DFT results

SnInAg9Sb [P4mm], neutral silver-site vacancy (next to 8 Ag and 4 Sb), simulation box of 24 atoms | PBE | mean outward shift of the defect site's first shell of neighbours: -0.032 Å | largest shift of a host atom: 0.057 Å
Mg6O5S [P2/m], neutral magnesium-site vacancy (site 2 of 4), simulation box of 24 atoms | PBEsol | mean outward shift of the defect site's first shell of neighbours: 0.051 Å | largest shift of a host atom: 0.468 Å
RbGaF4 [I-4m2], (100) surface, 11.1 Å film | PBE (remark: doubtful: it includes the strain energy of another functional's geometry) | surface energy: 0.06 J/m2
trisodium arsenide [P6_3/mmc], neutral interstitial hydrogen atom, simulation box of 24 atoms | PBEsol (remark: doubtful: the moment doesn't fit the electron count, so bands are partly filled on this k-mesh) | net spin moment of the cell: 0.558 μB | largest spin moment on one atom: 0.038 μB
Na2CuInP2, (001) film, about 7 Å thick, with Hg for the outermost Na | PBE | work function: 4.94 eV
chromium silicon tritelluride [R-3], atomically thin sheet, 1-layer slab | rev-vdW-DF2 | ionization energy: 5.13 eV
beta-gallium(III) nitride, (110) slab, 6.4 Å thick | PBE0@PBE | calculated band gap: 3.50 eV; vs lab value: bulk GaN (β, F-43m): band gap = 3.23 eV (300 K, direct)
NbTi2N3 [I4/mmm], (110) slab, 4.3 Å thick | PET-OMAD-S (machine-learned potential) | surface energy: 1.17 J/m2
PtSnS2Se2 [Pm] | PBE (remark: doubtful: the gap is so narrow that the bands may be inverted) | mean electron effective mass: 0.66 m_e
A15 IrCr3, substitutional gold impurity at the iridium site, 25% Au doping | PBE (remark: doubtful) | lattice constant a: 4.671 Å | mean distance from the doped site to its 12 nearest neighbours: 2.675 Å | change in volume per atom: 1.720 %
Al2InGaN4 [Pm] | LDA | energy of mixing from In3GaN4 and Al3GaN4 in the Pm structure: 33.46 meV/atom
GaInSeTe [R3m], atomically thin sheet, 1-layer slab | r²SCAN+D3(BJ) | cleavage energy: 0.26 J/m2
TaVC2 [P4/mmm] | PBEsol | density of states within about 0.2 eV of the Fermi level: 0.510 states/eV per atom | mean Fermi velocity: 5.127 10⁵ m/s
SnCSi10 [C222] | GFN1-xTB (tight binding) | volume: 20.2 Å³/atom
Ru2GeSi [P2_1], (100) slab, 14.4 Å thick | r2SCAN | work function: 4.61 eV
Hf3CN2 [P-3m1], (10-10) surface, 11.0 Å film | LDA | density of states within about 0.2 eV of the Fermi level: 0.273 states/eV per atom
NaHg2, (10-10) film, about 14 Å thick, with In for the outermost Hg | r2SCAN | density of states within about 0.2 eV of the Fermi level: 0.460 states/eV per atom
Mg2CdZnO4 [P3m1], (11-20) surface, 6.7 Å film | PBE | surface energy: 0.92 J/m2
lautite (CuAsS) [Pnma], (010) slab, 3.8 Å thick | PBE (remark: doubtful: the gap is so narrow that the bands may be crossed or inverted) | calculated smallest direct gap: 0.116 eV
HgZnMg2STe3 [Pmm2] | LDA | longitudinal speed of sound in a polycrystal: 3.567 km/s | transverse speed of sound in a polycrystal: 1.651 km/s | elastic Debye temperature: 180.5 K
GaCoNa2O4 [C2/m] | HSEsol | calculated widest gap near the Fermi level: 4.128 eV | calculated gap between filled and empty levels: 4.128 eV
Ag2As2S3Se3 [Cm] | PBE (remark: doubtful: the gap is so narrow that the bands may be inverted) | mean electron effective mass: 0.17 m_e
Ge5Sn [I-4m2] | PBEsol | lattice constant a: 4.119 Å | lattice constant c: 17.53 Å | density: 5.381 g/cm³ | mean distance to the nearest neighbour: 2.505 Å | shortest distance between two atoms other than H: 2.485 Å
Mg2GeSiO6 [R3], neutral Mg-on-Ge antisite, 40-atom cell | revPBE (remark: doubtful: a missing or small moment may come from starting with too little spin, or none) | calculated widest gap near the Fermi level: 4.518 eV | calculated gap between filled and empty levels: 0.000 eV